Calculations on an In atom (bonded to 6 O; 2.94 Å from the defect) at interstitial H (charge -1; as H on metal; nearest metals Zn at 1.5 Å, Ga at 2.5 Å, Ga at 2.7 Å, In at 2.9 Å and Ga at 3.0 Å) in amorphous InGaZnO4 (cooled at 3 K/ps) with LAK on r2SCAN geometries (remark: such values missed their lab check, which had only other elements; a learned potential made the glass; usually not the lowest form at this charge; includes a lasting rearrangement of the glass) yield a quadrupole coupling C_Q of ¹¹⁵In of 218 MHz.